formula	space group	case	theory	remark	result
Be4As2O	R-3	-	r2SCAN+rVV10	-	computed band gap 1.95 eV
Ga6Ge2Ni4Zn (01-11) surface	R-3m	treated as non-magnetic	r²SCAN	-	surface energy 0.98 J/m²
Al14Sb17 (01-12) surface	R3m	-	r2SCAN+rVV10	may be polar	surface energy 0.73 J/m²
La3GaC	Pnma	(100) surface	GGA-PBEsol	-	surface energy 0.83 J/m²
GeTeZr	P4/nmm	-	r2SCAN+rVV10	-	formation energy -0.91 eV per atom
Ca3Al22N24	P-3m1	-	r²SCAN	-	volume 11.1 Å³ per atom
NiTa (010) surface	Cmcm	treated as non-magnetic	r²SCAN	-	work function 3.87 eV
O3Rb2Zn2	P21/m	lithium-on-zinc substitution	r2SCAN, against HSE06's band edges	-	defect's deepest level, from the nearer band edge 1.28 eV; defect's acceptor level, above the valence-band top 1.28 eV
Au3N4Ti6 (0001) surface	P3m1	-	r²SCAN	on the first side of (0001), next to Au	barrier to splitting adsorbed H2O in r2SCAN 1.80 eV; barrier to splitting gaseous H2O in r2SCAN 1.54 eV; energy of H2O's fragments side by side in r2SCAN 1.23 eV; transition-state energy for splitting H2O in r2SCAN 1.54 eV
Cs4Ga2(NH2)(OH)2F7	P1	(001) surface	r²SCAN	-	surface energy 0.25 J/m²
Hf5Sb3	I4/mcm	-	r²SCAN	-	density 12.05 g/cm³; energy above competing phases -8 meV/atom; cohesive energy 5.49 eV/atom; states at Fermi level 0.52 per eV per atom
Ba8Bi2O11	P-1	(-212) surface	r²SCAN	on (−212), with the saddle 0.08 eV below the gas	barrier to splitting gaseous H2 in r2SCAN 0 eV
Ga3S11TeY15	P1	-	r²SCAN	-	volume 22.7 Å³ per atom
Fe3NiSi4	R3	-	r²SCAN	-	bulk modulus 226 GPa
Hf3Li2N4	R-3m	-	r²SCAN	-	formation energy -1.58 eV per atom
Rh3Ta4	P6/mmm	-	r²SCAN	-	volume 16.2 Å³ per atom